Simulation summary

1. Bi4 Cs2 Se7 in P2$_{1}$/m: r2SCAN formation energy from the elements -0.8 eV per atom
2. Ti1 W3 in Fm$\bar{3}$m, dilute Fe solute: r2SCAN Fe solution energy E$_{sol}$ 0.29 eV, enthalpy of solution of Fe at saturation 0.74 eV, volume change per Fe solute atom -3.9 Å³
3. As3 P1 Si2 Zn2 in C2: HSE06 calculated bandgap energy 1.8 eV
4. AgIn8(PF6)7F6 in P1: r2SCAN V/N 16 A^3/atom
5. Cd1 Ni8 O16 Zn7 in R$\bar{3}$m: r²SCAN+U shear modulus G 82 GPa, modulus of elasticity 216 GPa
6. BiHg8Cd7O16 in C2/m, (010) surface: r2SCAN electron work function 3.6 eV
7. Ag1 Bi2 La1 in P4/nmm: r²SCAN+rVV10 incompressibility 62 GPa
8. RbHgAs in P63/mmc, (11-20) surface: r2SCAN E$_{surf}$ 0.3 J/m²
9. La3 Ru1(011) surface in Pnma: r2SCAN E$_{surf}$ 0.7 J/m²
10. Ca5P8 in C2/m, (11-2) surface: r2SCAN E$_{surf}$ 0.8 J/m²
11. H2 Ti3(012) surface in Immm: r2SCAN E$_{surf}$ 1.8 J/m²
12. Y3Co8Sn4 in P63mc: r2SCAN average energy of a set of vacancies 0.84 eV
13. Ge1 In1 S3 in P$\bar{3}$1m: r²SCAN+rVV10 donor level depth E$_{C}$ − E$_{D}$ (hydrogenic model) 26.5 meV, effective Bohr radius of a hydrogenic donor 25.3 Å, static dielectric constant for point-charge screening 10.9
14. Pd2 Ta3(001) surface in I4/mmm: r2SCAN E$_{surf}$ 1.8 J/m²
15. ZnMnO3 in R3c, (11-20) surface: r2SCAN ionization potential (IP) 6.7 eV
16. Hf3 Se1(131) surface in Cmcm: r2SCAN E$_{surf}$ 1.6 J/m²